Q: What does PET-OMat-S (machine-learned potential) give for the (100) surface plane of Ca-Mn-Bi compound CaMnBi₂ (P4/nmm) (4.5 Å film) (remark: not the ground state)?
A: The surface energy per unit area is 0.42 J m-2.

Task: estimate the DFT (LDA) result for the (001) surface of B20 CoSi (P213) (17.7 Å film) (remark: doubtful: it includes the strain energy of another functional's geometry).
Answer: surface energy per unit area 2.38 J m-2

Q: What does PET-MAD-S 1.6 (machine-learned potential) give for the (010) surface plane of Ta₃CN₂ (Amm2) (18.4 Å film)?
A: The surface energy per unit area is 3.10 J m-2.

Q: What does DFT (PBEsol) give for the (010) surface of CsRbCu2O4 (Amm2) (10.2 Å film)?
A: The surface energy per unit area is 0.19 J m-2.